Calculated properties

crystal, system, method, result
gaseous Sc(SiMe3)Cl2⁻, "doublet, anion of: dichloro(trimethylsilyl)scandium", ωB97X-D3(BJ), Sc-Si internuclear distance 2.795 angstrom; center-to-ligand Sc-Cl separation 2.401 angstrom; Cl–Sc–Cl interatomic angle 126 deg; smallest angle subtended at scandium by its chlorine and silicon neighbours 116 deg; widest Cl–Sc–Si angle 118 deg
silyl-transfer reaction ScCl3 + SiH4 → Sc(SiH3)Cl2 + HCl in the gas phase, -, ωB97X-D3(BJ), Sc–Si internuclear separation for the new bond in the first-listed product 2.68 angstrom; first-product Mayer bond order for the newly created Sc–Si bond 0.94; Hirshfeld stockholder charge on the first product's scandium atom 0.65 e; distance between the newly bonded H and Cl atoms in the second product 1.28 angstrom; Mayer bond order between the newly bonded H and Cl atoms in the second product 0.99